Simulation summary

AgCdInSe3 (space group C222_1) by DFT-r2SCAN -> density ρ 5.59 g/cc, E_hull (compound itself excluded from the hull) 2 meV atom⁻¹, cohesive energy (E_coh) 2.93 eV per atom
SrPtSn (space group Pnma), wavelength: 827, thickness: 10 by DFT-r2SCAN -> smallest principal plasma frequency ħω_p 2.85 eV, intermediate-to-maximum principal plasma frequency ratio 0.92, optical reflectivity at a wavelength of 827 nm 63 %, −Re(ε)/Im(ε) at a wavelength of 827 nm 0.58, color coordinate L* 71, a* (CIE 1976 L*a*b*) 9
HfZr5C5 (space group C2/m), gap: HSE06, wavelength: 248, period: 100, width: 30, height: 150 by an index that was given by hand (remark: with an index that was given by hand) -> extinction ratio of the wire-grid polariser at a wavelength of 248 nm 39.6 dB, optical transmission through the wire-grid polarizer (WGP) at 248 nm 42 %, film RI at 248 nm 2.59, film k at 248 nm 1.93
V2P3O10 (space group P2_1/m) by Boltzmann equation in the hybrid HSE06 (remark: without scattering by spins) -> HSE06-BTE ⟨κl⟩ at 300 K 8.06 W m⁻¹ K⁻¹
Ti4O5 (space group P4/n) by DFT-r2SCAN -> density ρ 5.00 g/cc, E_hull (compound itself excluded from the hull) 54 meV atom⁻¹, cohesive energy (E_coh) 6.61 eV per atom, DOS at EF 0.37 per eV per atom
ZrCu4Ag (space group F-43m) by DFT-r2SCAN -> shear modulus μ 70 GPa, E 181 GPa
(01-15)-oriented Nb2VC2 surface (space group R3m) by DFT-r2SCAN -> E_surf 2.0 J/m²
ordered LaTe0.75S0.25 (space group Pm-3m) by r2SCAN+rVV10, from the optical spectrum -> plasma frequency of the conduction electrons 4.85 eV
pyrochlore yttrium hafnate by PBE0 -> calculated direct gap Eg^dir 5.54 eV, density ρ 7.53 g/cc, E_hull (compound itself excluded from the hull) 38 meV atom⁻¹
Fe5Ge2B (space group I4/mcm) by DFT-r2SCAN -> shear modulus μ 66 GPa, E 170 GPa
I-copper tungsten sulfide by r2SCAN+rVV10 -> ΔHf -0.5 eV per atom
Y4Al2O (space group I4/mmm) by DFT-r2SCAN -> r2SCAN electron-phonon resistivity at 300 K in the lowest-resistivity direction, including any SOC correction 85.84 μΩ-cm